First-principles data

Task: estimate the HSE06 result for neutral antisite cobalt on the gallium sublattice (Co$_{Ga}$) (9-fold site) in intermetallic Zr$_{3}$Co$_{2}$Ga$_{4}$ in P$\bar{6}$ (supercell of 27 atoms).
Answer: density of electronic states g(E) within roughly 0.4 eV on either side of the Fermi level 0.501 states/eV per atom

Q: What does MS1 give for intermetallic BaAgZn$_{2}$Ga in C2?
A: The density of electronic states g(E) within roughly 0.4 eV on either side of the Fermi level is 0.494 states/eV per atom.

Task: estimate the N12 result for Sb substituting for W (11-fold site) in WAl4 in Cm (1 in 6).
Answer: density of electronic states g(E) within roughly 0.4 eV on either side of the Fermi level 0.296 states/eV per atom

Q: What does r2SCAN give for Ni substituting for Ru in MgRuFeP2 in I-4m2 (1 in 5)?
A: The density of electronic states g(E) within roughly 0.4 eV on either side of the Fermi level is 0.466 states/eV per atom.

Q: What does PBEsol give for an arsenic atom occupying an aluminum lattice site (As$_{Al}$) (next to 6 Al and 8 Ru) in intermetallic Ru$_{2}$Al$_{3}$ in I4/mmm (6.67% As doping)?
A: The density of electronic states g(E) within roughly 0.4 eV on either side of the Fermi level is 0.251 states/eV per atom.

Task: estimate the r2SCAN result for a tellurium atom occupying a selenium lattice site (Te$_{Se}$) in palladium mercury selenide Pd$_{5}$HgSe in P4/mmm (1 of 4 replaced).
Answer: density of electronic states g(E) within roughly 0.4 eV on either side of the Fermi level 0.351 states/eV per atom

Q: What does PBEsol give for the strontium magnesium germanide SrMg$_{4}$Ge$_{3}$ in P4/mmm?
A: The density of electronic states g(E) within roughly 0.4 eV on either side of the Fermi level is 0.201 states/eV per atom.

Q: What does r2SCAN give for intermetallic Sc$_{3}$Zr in P$\bar{6}$m2?
A: The density of electronic states g(E) within roughly 0.4 eV on either side of the Fermi level is 1.523 states/eV per atom.

Q: What does HSE06 give for Sn substituting for Al (10-fold site) in Fe3Al4 in C2/m (8.33% Sn)?
A: The density of electronic states g(E) within roughly 0.4 eV on either side of the Fermi level is 0.214 states/eV per atom, the spin polarisation of the electronic states near the Fermi level is -12.70 %, the total spin moment m$_{s}$ of the cell is 20.47 Bohr magnetons and the highest spin magnetic moment among all atomic sites is 2.744 Bohr magnetons.

Task: estimate the r2SCAN result for ordered HfTa$_{0.25}$Nb$_{0.75}$N$_{2}$ in Pm.
Answer: density of electronic states g(E) within roughly 0.4 eV on either side of the Fermi level 0.249 states/eV per atom

Q: What does PBEsol give for Co substituting for Pd in SrPdP in P213 (1 in 8)?
A: The density of electronic states g(E) within roughly 0.4 eV on either side of the Fermi level is 0.411 states/eV per atom.

Task: estimate the mBEEF result for the neutral iron vacancy (V$_{Fe}$) in intermetallic FeIrRhPd in P4mm (supercell of 32 atoms).
Answer: density of electronic states g(E) within roughly 0.4 eV on either side of the Fermi level 0.989 states/eV per atom, spin polarisation of the electronic states near the Fermi level 1.20 %, total spin moment m$_{s}$ of the cell 3.635 Bohr magnetons and highest spin magnetic moment among all atomic sites 3.241 Bohr magnetons

Q: What does optPBE-vdW give for the yttrium scandium tin oxide Y$_{2}$Sc$_{4}$Sn$_{3}$O$_{2}$ in I4/mmm?
A: The density of electronic states g(E) within roughly 0.4 eV on either side of the Fermi level is 0.540 states/eV per atom.

Q: What does HSE06 give for intermetallic Cu$_{6}$Zn$_{6}$In in C2/m?
A: The density of electronic states g(E) within roughly 0.4 eV on either side of the Fermi level is 0.166 states/eV per atom.

Q: What does PBEsol give for the zirconium cobalt germanide ZrCoGe in Cmc2$_{1}$?
A: The density of electronic states g(E) within roughly 0.4 eV on either side of the Fermi level is 0.884 states/eV per atom.

Task: estimate the LDA result for an antimony atom occupying a silicon lattice site (Sb$_{Si}$) in NiSiP$_{2}$ in P3m1 (1 of 9 replaced).
Answer: density of electronic states g(E) within roughly 0.4 eV on either side of the Fermi level 0.372 states/eV per atom